Compound & Symmetry & System & Theory & Remark & Computed energy band gap [eV] \\
\hline
Ta2TiCo9 & No. 164 & (0001)-plane biaxial strain: +1.5% & PBEsol & - & 0.0 \\
SrPt5 & P6/mmm & +2.4% biaxial strain in the (10-10) plane & HSEsol & - & 0.0 \\
TlCu3O2 & No. 164 & - & r²SCAN & doubtful: it relaxed to a cell whose proportions differ from the given one's by over 8% & 0.5 \\
Sr4Te3 & R-3m & +1% uniaxial strain along [11-20] & HSE06 & - & 0.0 \\
ordered Sn0.75Si0.25O2 & No. 71 & - & PBEsol & - & 1.4 \\
TiSnTeSSe2 & No. 1 & - & HSE06 & - & 1.0 \\
LuAlTa2O8 & No. 10 & - & HSE06 & - & 3.9 \\
NaTl3Br4 & Cmmm & - & HSE06 & - & 2.7 \\